DFT results

Within rev-vdW-DF2, H2O adsorbed on Mo(110) with an Cl precoverage of 8.9 nm⁻² (supercell area of 1.12 nm²) is found to have an O-H bond length of the adsorbed species of 0.97 Å.